Computed values

| formula | space group | case | method | remark | result |
|---|---|---|---|---|---|
| NbAl3 | I4/mmm | Pt on Al's site, the lowest of the inequivalent sites, rich limits set by the pure elements or spontaneous vacancies, ignoring other compounds | optB86b-vdW on r²SCAN geometries | not checked against measurements | Pt impurity formation energy in the Nb-rich limit, referenced to bulk Pt -1.21 eV; Pt impurity formation energy in the Al-rich limit, referenced to bulk Pt -0.65 eV |
| Al2Au | Fm-3m | point defect Mg(Au) | optB86b-vdW on r²SCAN geometries | not checked against measurements | defect formation energy of dissolved Mg, chemical potentials fixed by bulk Mg and bulk Au 2.93 eV |
| OsAl | Pm-3m | Ti on Os's site, rich limits set by the pure elements or spontaneous vacancies, ignoring other compounds | DFT (r2SCAN) | not checked against measurements | Ti impurity formation energy in the Os-rich limit, referenced to bulk Ti -0.26 eV; Ti impurity formation energy in the Al-rich limit, referenced to bulk Ti -1.14 eV |
| Nb2N | P-31m | Sc on Nb's site, rich limits set by the pure elements or spontaneous vacancies, ignoring other compounds | PBEsol on r²SCAN geometries | not checked against measurements | Sc impurity formation energy in the Nb-rich limit, referenced to bulk Sc -0.64 eV; Sc impurity formation energy in the N-rich limit, referenced to bulk Sc -2.25 eV |
| CoSi2 | Fm-3m | point defect Be(Co), rich limits set by the pure elements or spontaneous vacancies, ignoring other compounds | PBEsol on r²SCAN geometries | not checked against measurements | Be impurity formation energy in the Co-rich limit, referenced to bulk Be 1.51 eV; Be impurity formation energy in the Si-rich limit, referenced to bulk Be -0.23 eV |
| Al3Ni2 | P-3m1 | point defect Pd(Ni) | PBEsol on r²SCAN geometries | not checked against measurements | defect formation energy of dissolved Pd, chemical potentials fixed by bulk Pd and bulk Ni -0.22 eV |
| interstitial Ni in amorphous SiBCN containing 8% H | - | charge 0, mean over cells' lowest sites | DD-PBE0 on r²SCAN geometries | not checked against measurements; the glass is a bond-switching model; the guest binds to a flaw of the glass in some cells; the glass settled further in some cells | formation energy with μ_Ni set to the energy of an isolated Ni atom -3.29 eV |
| single interstitial Nb atom in a-WSi2 | - | relaxed from the largest voids, mean over sites | DFT (r2SCAN) | not checked against measurements; a learned potential made the glass | solution energy referenced to bulk Nb -0.80 eV |
| TiSi2 | Cmcm | S trapped at a vacancy of Ti, S next to 8 Si, including the vacancy's formation, S taken from H2S with release of H2, removed Ti referred to the pure element | DFT (r2SCAN) | not checked against measurements | solution energy E_sol excluding zero-point energy 4.97 eV; E_sol (with ZPE) 4.88 eV |
| an extra Ni atom in amorphous SiOCN with 11% H | - | charge +2, Fermi level at mid-gap, mean over cells' lowest sites | r²SCAN+rVV10 on r²SCAN geometries | not checked against measurements; the glass is a bond-switching model | solution energy referenced to bulk Ni 4.17 eV; formation energy with μ_Ni set to the energy of an isolated Ni atom -0.68 eV |
| AlTiN2 | I41/amd | point defect Cl(i), most stable site, Cl takes a site of N and pushes that atom out, Cl next to 3 Al and 3 Ti and 5 N, host N displaced off the lattice sites, Cl taken from Cl2 gas | DFT (r2SCAN) | not checked against measurements; the small cell strains the interstitial, raising its energy | solution energy E_sol excluding zero-point energy 7.52 eV; E_sol (with ZPE) 7.57 eV |
| WSi2 | I4/mmm | point defect Cd(Si), rich limits set by the pure elements or spontaneous vacancies, ignoring other compounds | PBEsol on r²SCAN geometries | not checked against measurements; may not be converged with the cell's size | Cd impurity formation energy in the W-rich limit, referenced to bulk Cd 2.03 eV; Cd impurity formation energy in the Si-rich limit, referenced to bulk Cd 2.70 eV |